Computed values

| formula | space group | experiment | functional | remark | formation energy per atom [eV/atom] |
|---|---|---|---|---|---|
| intermetallic Pt2In3Sn | R3m | - | optB88-vdW | - | -0.41 |
| CoPt3SiGe3 | Pm | - | GGA-PBEsol | - | -0.52 |
| AsTaO4 | Cmmm | - | GGA-PBE | - | -1.96 |
| InGaP2 | P3m1 | - | r²SCAN+rVV10 | doubtful: it includes the strain energy of another functional's geometry | -0.38 |
| Rb2Na2PCl | R-3m | - | PET-OMat-S (machine-learned potential) | - | -0.67 |
| tantalum tungsten molybdenum sulfide Ta2WMoS8 | Pmm2 | - | DFT-LDA | - | -1.20 |
| CoP (cobalt monophosphide) | Fm-3m | CoP (Pnma): formation enthalpy = -35 kcal/mol, or -0.759 eV/atom (298 K) | GGA-PBEsol | - | -0.12 |
| rubidium manganese zirconium fluoride Rb2Mn3ZrF12 | R-3m | - | PBE+U | - | -3.30 |
| Al3PAs2 | Imm2 | - | PBEsol+D3(BJ) | - | -0.42 |
| CsW2S6 | Fd-3m | - | GGA-PBEsol | doubtful: it includes the strain energy of another functional's geometry | -0.53 |
| Hf2Nb2CN3 | Pm | - | PET-OMat-S (machine-learned potential) | - | -1.29 |
| manganese cobalt nickel germanide MnCoNiGe | F-43m | - | GGA-PBE | - | -0.21 |